Simulation summary

IrO2 in P42/mnm, H substituting for O, 1 in 16; DFT (PBEsol); density of states within about 0.4 eV of the Fermi energy 0.475 states/eV per atom
Ag2CuSn in #11; PET-OMAD-S (machine-learned potential); cell volume per atom 17 Å³ per atom
Sr3VRuO7 in #107, neutral interstitial H atom, 24-site supercell; HSEsol; total spin moment per cell 5.001 μ_B; highest spin moment of any atom 1.118 μ_B
PtPdNi2 in #47, neutral Pd-on-Pt antisite, 32-atom supercell, elemental reference states; DFT (PBE); formation energy E_f 0.3 eV
Ni2MnFe in #123, (110) surface, slab thickness = 3.7 Å; DFT (LDA); net spin moment 2.0 μ_B/atom
ordered GaAs0.75P0.25 in #215; GFN1-xTB (tight binding); Voigt–Reuss–Hill shear modulus 29.40 GPa; Hill-averaged Young's modulus 75.93 GPa; frequency of the highest optical mode at Γ in the computed cell 289.3 cm^-1; ΔE_mix vs. F-43m GaAs and F-43m GaP -14.63 meV atom⁻¹; Voigt-Reuss-Hill Poisson ratio ν_VRH 0.291; empirically estimated Vickers hardness 4.439 GPa
Pb2ZrTaO6 in P4/mmm, N substituting for O (next to 2 Ta), 16.7% N; DFT (r2SCAN); density of states within about 0.4 eV of the Fermi energy 0.000 states/eV per atom
Ba2Sn in #62, Bi on the Sn site, 1 out of 8; DFT (PBEsol) (remark: doubtful); lattice parameter a 8.246 Å
L12 Pd3Pt in #221; DFT (LDA); mixing energy relative to Pt and Pd in the Fm-3m structure -23.89 meV atom⁻¹
NiSi2 in Fm-3m, (110) surface, 9.6 Å film; DFT (PBE); specific surface energy 1.1 J/m^2
β-Ga2O3, P on the O site (site 1 of 3), 1 out of 18; PBE+D3(BJ) (remark: doubtful: it includes the strain energy of another functional's geometry); substitution energy E_sub 5.8 eV
WMo2 in #164; DFT (r2SCAN); density of states within about 0.2 eV of the Fermi energy 0.502 states/eV per atom; Fermi velocity averaged over the Fermi surface 8.013 10⁵ m/s
ZrPtSSe3 in P3m1; LAK; density of states within about 0.4 eV of the Fermi energy 0.078 states/eV per atom
HfZrTi2O8 in #8; hybrid DFT (HSE06) (remark: doubtful: it includes the strain energy of another functional's geometry); ΔE_mix vs. C2/m ZrTiO4 and C2/m HfTiO4 -0.017 meV atom⁻¹
NiGe, (100) slab, t ≈ 8 Å, outermost Ge atoms replaced with Si; DFT (PBE); calculated energy gap 0.0 eV
SnSb2Te4 in #166, nanosheet, 1 monolayer; rev-vdW-DF2; cleavage energy Ecl 0.4 J/m^2